BCl3* dissociation to BCl2* + Cl* at the (111) surface of rhodium was studied in RPBE//rev-vdW-DF2, where its activation energy (Ea) relative to the adsorbed reactant state equals 0.02 eV and its ETS relative to the gas-phase reactant equals -0.02 eV.
the reaction Pt(MeCp)(CH3)3* → Pt(MeCp)(CH3)2* + CH3* on Si-terminated PtSi(011) (axes b < a < c) precovered with 3.8 N(CH3)2 per nm² (1.58 nm² cell) was studied in optB88-vdW//rev-vdW-DF2 (remark: the same calculation in rev-vdW-DF2 missed its lab check on clean surfaces' barriers), where its activation energy (Ea) relative to the adsorbed reactant state equals 0.59 eV and its ETS relative to the gas-phase reactant equals -0.12 eV.